DFT (r2SCAN) predicts that ScSn3 [Cmcm] has an imaginary dielectric function ε2 (interband only) at 3 eV of 16 and an imaginary dielectric function ε2 (interband only) at 5 eV of 7.4.

DFT (r2SCAN) predicts that Ti5Ru4Ag [P4/mmm] has an imaginary dielectric function ε2 (interband only) at 3 eV of 26 and an imaginary dielectric function ε2 (interband only) at 5 eV of 12.

DFT (r2SCAN) gives Mg2Pt3Zn4 [C2/m] an imaginary dielectric function ε2 (interband only) at 0.5 eV of 83, an imaginary dielectric function ε2 (interband only) at 0.75 eV of 30, an imaginary dielectric function ε2 (interband only) at 1 eV of 24, an imaginary dielectric function ε2 (interband only) at 1.25 eV of 17, an imaginary dielectric function ε2 (interband only) at 1.5 eV of 15 and an imaginary dielectric function ε2 (interband only) at 2 eV of 15.

DFT (r2SCAN) gives CS3Te4Y8 [R-3m] an imaginary dielectric function ε2 (interband only) at 0.5 eV of 23, an imaginary dielectric function ε2 (interband only) at 0.75 eV of 24, an imaginary dielectric function ε2 (interband only) at 1 eV of 18, an imaginary dielectric function ε2 (interband only) at 1.25 eV of 12, an imaginary dielectric function ε2 (interband only) at 1.5 eV of 8.7 and an imaginary dielectric function ε2 (interband only) at 2 eV of 9.1.